| formula | case | theory | remark | result |
|---|---|---|---|---|
| diamond-cubic Ge | aluminum interstitial migration, path: the lowest for long-range travel, charge +1 | GGA-PBEsol | - | activation energy for migration 1.00 eV |
| an O vacancy in amorphous Ga-Zn oxide (Ga:Zn = 1:2) | 156-atom sample no. 3 | DD-PBE0 + transition-state theory with r²SCAN prefactors | a learned potential made the glass; not checked against measurements; corrected for the glass's own relaxation | log10(D [cm²/s]) (q = +2, T = 100 °C) -18.1; log10(D [cm²/s]) (q = +2, T = 200 °C) -14.5; log10(D [cm²/s]) (q = +2, T = 300 °C) -12.2; log10(D [cm²/s]) (q = +2, T = 400 °C) -10.7 |
| amorphous TiO2 with 4.1 OH per 100 Å² of surface | reaction O-[C3H9Si]* + MoCl5 → O-MoCl4* + [C3H9Si]Cl at a full inhibitor layer of (dimethylamino)trimethylsilane (bound by SiMe3(NMe2) + H* → SiC3H9* + C2H7N; 3.4 per nm²), supercell area 1.46 nm², p_gas = 10 Pa | transition-state theory on optB88-vdW//r²SCAN+rVV10 | not checked against measurements; a surface atom is drawn up, over an unknown barrier; an unconfirmed saddle; one patch of a glass that a learned potential made; other bonds change too; with estimated vibrations | log₁₀ of the net reaction rate per surface site (s⁻¹) at 250 °C, side reactions ignored -4.6; log₁₀ of the net reaction rate per surface site (s⁻¹) at 400 °C, side reactions ignored -3.8; log₁₀ of the net reaction rate per surface site (s⁻¹) at 550 °C, side reactions ignored -3.3 |
| the reaction Ni(PF3)* → Ni* + PF3* on Ni-terminated δ-Ni2Si(100) (axes b < a < c) | - | optB88-vdW//rev-vdW-DF2 | the same calculation in rev-vdW-DF2 missed its lab check | forward activation barrier from the adsorbed reactant 0.73 eV |
| InGaZnO4 in a low-density amorphous state at 5.24 g/cm³ | Ga atom (neighbours O at 1.84, 1.85, 1.90 and 1.91 Å; nearest metal Zn at 3.07 Å; 2.88 Å from the defect) at interstitial H (charge +1; as a hydroxyl; nearest metals In at 2.4 Å, In at 2.6 Å, Ga at 2.9 Å, Ga at 3.0 Å and Zn at 3.2 Å) | LAK ΔSCF on r²SCAN geometries | not checked against measurements; a learned potential made the glass; without the cell's charged background, about 0.2 eV higher per unit of positive charge | ΔBE(Ga 2p) relative to the Ga mean in the defect-free film 0.09 eV |
| transition state for gas-phase ligand exchange between HfF4 and Si2H6 to give HfHF3 and SiH3SiH2F | via the spin-singlet route | ωB97X-D3(BJ) | - | bond-breaking Hf···F distance 2.15 angstrom; Mayer bond order of the breaking Hf–F bond 0.40; bond-breaking Si···H distance 1.72 angstrom; Mayer bond order of the breaking Si–H bond 0.48; length of the forming Hf–H bond 1.99 angstrom; Mayer bond order of the forming Hf-H bond 0.43 |
| reaction Mo(N(CH3)2)* → Mo(CH3NCH2)* + H* on Si-terminated hexagonal MoSi2(10-11) | - | harmonic transition-state theory on optB88-vdW//rev-vdW-DF2 | the same calculation in rev-vdW-DF2 missed its lab check on barriers; the surface itself rearranges; the barrier may be too low, as DFT didn't follow the whole path | log₁₀ of the forward rate constant k_f (s⁻¹) at 200 °C 5.3; log₁₀ of the forward rate constant k_f (s⁻¹) at 300 °C 6.6; log₁₀ of the forward rate constant k_f (s⁻¹) at 400 °C 7.5; log10 k_b (s⁻¹ per site, unit coverages) at 300 °C 8.6 |
| solid Gd(C8H17N2)3 (C8H17N2 has SMILES CC[N-]C(C)=NC(C)(C)C) | molecular crystal, space group P21/c, Z = 4 in the primitive cell | r²SCAN+rVV10//rev-vdW-DF2 | the same calculation in rev-vdW-DF2 missed its lab check on differences between like compounds | energy of sublimation in the static-lattice approximation 161.9 kJ mol⁻¹; enthalpy of sublimation at 298 K, estimated as the static sublimation energy minus 2RT 156.9 kJ mol⁻¹ |